{"formula": "FePdSb₂Sr", "sg": "F222", "xc": "GGA-PBEsol", "calculated density [g/cm^3]": 7.281, "mean nearest-neighbour distance [Å]": 2.775, "unit-cell edge length a [Å]": 6.332, "cell length b [Å]": 6.335, "lattice parameter c [Å]": 11.22, "average distance from the Sb site to its 4 nearest neighbors [Å]": 2.594}
{"formula": "K2BiSbO4", "sg": "C2", "xc": "r²SCAN", "calculated minimum direct band gap [eV]": 2.095}
{"formula": "Al₂CuNi", "sg": "Imm2", "xc": "GGA-PBEsol", "DOS within ~0.2 eV of EF [states/eV per atom]": 0.383, "Fermi-surface average of vF [10⁵ m/s]": 6.685}
{"formula": "CuSO4", "sg": "C2/c", "xc": "GGA-PBEsol", "absorption edge at α = 10 μm⁻¹ [eV]": 1.610, "optical reflectance for 589 nm light [%]": 10.89, "RI at 589 nm": 1.826, "589 nm extinction coefficient": 0.458, "RI at 193 nm": 1.944, "193 nm extinction coefficient": 0.062, "expt.": "CuSO4 (orthorhombic): refractive index 1.739 (single value listed)"}